First-principles data

r2SCAN meta-GGA run on Am1 Ba3 O9 Sc2 in No. 164 finished: number of electrons in occupied 5f states per Am atom = 5.8, occupied Am 5f band centre relative to the VBM = -1.97 eV, number of electrons in occupied 2p states per O atom = 4.9, occupied O 2p band centre relative to the VBM = -2.13 eV
r2SCAN meta-GGA run on Cu1 Sc1 Y1 in No. 62 finished: number of electrons in occupied 4d states per Y atom = 2.2, yttrium 4d band centre (filled states only, Fermi level at zero) = -1.42 eV, number of electrons in occupied 3d states per Sc atom = 1.9, scandium 3d band centre (filled states only, Fermi level at zero) = -1.22 eV, number of electrons in occupied 3d states per Cu atom = 9.6, copper 3d band centre (filled states only, Fermi level at zero) = -3.33 eV
r2SCAN meta-GGA run on Au11 Sc3 in No. 71 finished: number of electrons in occupied 3d states per Sc atom = 1.8, scandium 3d band centre (filled states only, Fermi level at zero) = -2.79 eV, number of electrons in occupied 5d states per Au atom = 9.7, gold 5d band centre (filled states only, Fermi level at zero) = -4.65 eV
r2SCAN+rVV10 run on K2 S6 Sc2 U1 in No. 12 finished: number of electrons in occupied 3p states per K atom = 6.0, occupied K 3p band centre relative to the VBM = -14.09 eV, number of electrons in occupied 3d states per Sc atom = 1.6, number of electrons in occupied 6d states per U atom = 2.4, number of electrons in occupied 5f states per U atom = 2.9, occupied U 5f band centre relative to the VBM = -0.74 eV
r2SCAN meta-GGA run on Hf1 Ir2 in No. 141 finished: number of electrons in occupied 5d states per Hf atom = 3.0, hafnium 5d band centre (filled states only, Fermi level at zero) = -3.11 eV, number of electrons in occupied 5d states per Ir atom = 7.9, iridium 5d band centre (filled states only, Fermi level at zero) = -2.96 eV
r2SCAN meta-GGA run on TaNiRhPd in Pmmm finished: number of electrons in occupied 4d states per Pd atom = 9.2, palladium 4d band centre (filled states only, Fermi level at zero) = -4.48 eV
r2SCAN meta-GGA run on La3Cu3Zn8 in Immm finished: number of electrons in occupied 3d states per Zn atom = 9.9, zinc 3d band centre (filled states only, Fermi level at zero) = -7.44 eV
r2SCAN meta-GGA run on Ag1 Al2 Au2 Y1 in No. 164 finished: number of electrons in occupied 4d states per Y atom = 2.1, yttrium 4d band centre (filled states only, Fermi level at zero) = -2.49 eV, number of electrons in occupied 4d states per Ag atom = 9.8, silver 4d band centre (filled states only, Fermi level at zero) = -5.56 eV, number of electrons in occupied 5d states per Au atom = 9.6, gold 5d band centre (filled states only, Fermi level at zero) = -5.60 eV
r2SCAN+rVV10 run on At1 Sb1 Te1 in No. 156 finished: number of electrons in occupied 5p states per Te atom = 4.2, occupied Te 5p band centre relative to the VBM = -2.59 eV, number of electrons in occupied 6p states per At atom = 5.2, occupied At 6p band centre relative to the VBM = -2.30 eV
r2SCAN+rVV10 run on H2 O14 Pd1 S4 in No. 14 finished: number of electrons in occupied 2p states per O atom = 4.7, occupied O 2p band centre relative to the VBM = -4.05 eV
r2SCAN meta-GGA run on N1 S2 V6 in No. 12 finished: number of electrons in occupied 3d states per V atom = 3.9, vanadium 3d band centre (filled states only, Fermi level at zero) = -2.23 eV, number of electrons in occupied 2p states per N atom = 4.1, nitrogen 2p band centre (filled states only, Fermi level at zero) = -6.19 eV, number of electrons in occupied 3p states per S atom = 4.5, sulfur 3p band centre (filled states only, Fermi level at zero) = -6.89 eV
r2SCAN meta-GGA run on monoclinic InPO4·2H2O finished: number of electrons in occupied 5s states per In atom = 0.5, occupied In 5s band centre relative to the VBM = -6.07 eV, number of electrons in occupied 5p states per In atom = 0.7, occupied In 5p band centre relative to the VBM = -4.19 eV, number of electrons in occupied 1s states per H atom = 0.4, occupied H 1s band centre relative to the VBM = -6.54 eV
r2SCAN meta-GGA run on Ag3BiF8 in P2 finished: number of electrons in occupied 4d states per Ag atom = 9.5, silver 4d band centre (filled states only, Fermi level at zero) = -2.28 eV, number of electrons in occupied 6s states per Bi atom = 1.8, bismuth 6s band centre (filled states only, Fermi level at zero) = -8.01 eV, number of electrons in occupied 6p states per Bi atom = 1.0, bismuth 6p band centre (filled states only, Fermi level at zero) = -4.77 eV
r2SCAN+rVV10 run on Bi2 Cr1 Na3 Se6 in No. 12 finished: number of electrons in occupied 6s states per Bi atom = 2.0, occupied Bi 6s band centre relative to the VBM = -10.12 eV, number of electrons in occupied 6p states per Bi atom = 2.3, number of electrons in occupied 3d states per Cr atom = 4.6, occupied Cr 3d band centre relative to the VBM = -2.14 eV, number of electrons in occupied 4p states per Se atom = 4.8
r2SCAN meta-GGA run on N4 Si1 Ti6 in No. 63 finished: number of electrons in occupied 3d states per Ti atom = 2.7, titanium 3d band centre (filled states only, Fermi level at zero) = -3.08 eV, number of electrons in occupied 3p states per Si atom = 3.1, silicon 3p band centre (filled states only, Fermi level at zero) = -3.47 eV, number of electrons in occupied 2p states per N atom = 4.2, nitrogen 2p band centre (filled states only, Fermi level at zero) = -5.48 eV
r2SCAN+rVV10 run on P1 S4 V1 in No. 2 finished: number of electrons in occupied 3d states per V atom = 3.6, occupied V 3d band centre relative to the VBM = -1.57 eV, number of electrons in occupied 3p states per P atom = 2.8, number of electrons in occupied 3p states per S atom = 4.5, occupied S 3p band centre relative to the VBM = -3.27 eV